DFT results

We ran LDA on In2GaAl2As5 (Cm, monoclinic) and found that its theoretical E_g is 0.55 eV.
When HfGeO4 (P2/c, monoclinic) is calculated with PBEsol, the theoretical E_g is 3.46 eV.